Calculated properties

MgO in the rock-salt structure with Be occupying 5 of the 16 Mg sites in the cell, one quasi-random cell, stress-free by GGA-PBEsol (remark: not checked against measurements) → E − [0.687 E(rs-MgO) + 0.313 E(wz-BeO)] 321.7 meV per formula unit